DFT results

* C3F3(g) dissociating to CF2C(g) and CF(g), parent molecule: trifluoropropargyl radical: B2GP-PLYP-D3(BJ)//ωB97X-D3(BJ) (remark: not checked against measurements) ΔE_diss(0 K) 5.33 eV
* gas-phase dissociation WCp(CO)(NO) → W(CO)(NO) + Cp: ωB97M-V//ωB97X-D3(BJ) (remark: not checked against measurements; the double hybrid and the other functionals disagree; a ground state's spin is unsure) ΔE_diss(0 K) 5.17 eV